TiAuAl (F-43m), Sc substituting for Ti, 1 in 8 by SCAN+rVV10 (remark: doubtful: it includes the strain energy of another functional's geometry) → substitutional energy -0.16 eV
BaIn2O4 (barium indium oxide) (I4_1/amd), O-site P, 1 in 16 by WC (remark: doubtful: it includes the strain energy of another functional's geometry) → substitutional energy 4.65 eV
La2Rh3ZnSi4 (lanthanum rhodium zinc silicide) (P-4m2), Rh-site Co (5-fold site), 1 in 12 by MACE-MPA-0 (machine-learned potential) → substitutional energy 0.71 eV
Cs2Mn3Te4 (cesium manganese telluride) (Ibam), Te-site As, 1 in 16 by LDA (remark: not the ground state; doubtful: it includes the strain energy of another functional's geometry) → substitutional energy 0.86 eV
cubic Laves phase NbCo2, Co-site Rh, 1 in 16 by r2SCAN+rVV10 → substitutional energy -0.29 eV
Ba3ScSn2O9 (barium scandium tin oxide) (P-3m1), Sn-site Ti, 1 in 6 by r2SCAN → substitutional energy -4.81 eV
Mn2CoGe (manganese cobalt germanide) (F-43m), Co-site Ru, 1 in 8 by MACE-MPA-0 (machine-learned potential) → substitutional energy 0.25 eV
NbMoSi2C4 (P3m1), Si-site P (site 1 of 2), 1 in 8 by PBEsol → substitutional energy 0.53 eV
Ti4Ir7Si6 (titanium iridium silicide) (Im-3m), Ti-site Sc, 1 in 8 by PET-OMAD-S (machine-learned potential) → substitutional energy -0.86 eV
ordered Sc0.6Al0.4N (R-3m), N-site O (site 3 of 3), 1 in 20 by TPSS (remark: doubtful: it includes the strain energy of another functional's geometry) → substitutional energy -2.76 eV
Nb2C (niobium carbide) (P-3m1), C-site Si, 1 in 9 by BEEF-vdW → substitutional energy 3.02 eV
Mg4La2PtPd (Amm2), Y substituting for La (next to 10 Mg and 3 Pd), 1 in 6 by HSE06 → substitutional energy 0.11 eV